Simulation summary

With DD-PBE0 + transition-state theory with r2SCAN prefactors, we obtain for interstitial Cl in a non-crystalline In-Ga-Zn mixed oxide (In:Ga:Zn = 1:3:2 by moles of metal) (avg. over sites) (remark: a learned potential made the glass; not checked against measurements; a lower hop is often missed; one hop doesn't show how mobile it is) a log10 of the lowest-barrier hop's rate per second (charge -1, Cl moves to another place, at 100 °C) of -5.5, a log10 of the lowest-barrier hop's rate per second (charge -1, Cl moves to another place, at 250 °C) of -0.2 and a log10 of the lowest-barrier hop's rate per second (charge -1, Cl moves to another place, at 400 °C) of 2.7.